rhombohedral CsCrTe2 in R3m, No. 160, biaxially strained by +0.5% in the (0001) plane / HSE06 / magnetic moment: 0.75 μB/atom
triclinic Rb4NiCo2O6 in P-1, No. 2 / PBE+U / magnetic moment: 0.00 μB/atom
CaNiO2 in P4/mmm / r2SCAN / magnetic moment: 0.15 μB/atom
CrTiBr5 in Immm / HSE06 / magnetic moment: 0.71 μB/atom
orthorhombic Cr2Se2ClI in Pmm2, No. 25, biaxially strained by +1% in the (001) plane / LDA+U / magnetic moment: 1.01 μB/atom
trigonal Cs2NaFeI6 in P-3m1, No. 164 / r2SCAN / magnetic moment: 0.50 μB/atom
orthorhombic FeNi7B4 in Cmm2, No. 35 / LDA / magnetic moment: 0.16 μB/atom
tetragonal manganese aluminum in P4/mmm, No. 123, -1.5% [110] uniaxial strain / PBEsol / magnetic moment: 1.13 μB/atom
tetragonal gadolinium vanadate in P4/nbm, No. 125 / optB88-vdW+U+SOC / magnetic moment: 1.16 μB/atom
tetragonal MnCo4Ge6 in I-42m, No. 121 / PBEsol / magnetic moment: 0.41 μB/atom
Fe2Co9Cu in P4/mmm / LDA / magnetic moment: 1.54 μB/atom
MnS in P42/mnm / PBEsol (remark: not the ground state) / magnetic moment: 2.43 μB/atom
orthorhombic Mg3MnO4 in Pmmm, No. 47, under biaxial strain of +1.6% in the (010) plane, other dimensions fixed / PBEsol / magnetic moment: 0.00 μB/atom
Fe2ZnSi in P4/mmm, +3% uniaxial strain along [001] / TM / magnetic moment: 0.34 μB/atom
Ta3FeCo7Sn in R3m / PBEsol / magnetic moment: 0.37 μB/atom
monoclinic MnNi2Co3 in C2/m, No. 12 / HSE06 / magnetic moment: 1.80 μB/atom